DFT results

| Compound | Symmetry | Case | Theory | Electron work function [eV] |
|---|---|---|---|---|
| Pt2Zn4AlSi | No. 187 | (11-20) surface, 10.4 Å thick film | BLYP | 4.11 |
| Fe2PtAu | - | slab cut parallel to the (110) plane, approximately 8 Å thick, with Li on the outermost Au sites | DFT (PBEsol) | 4.14 |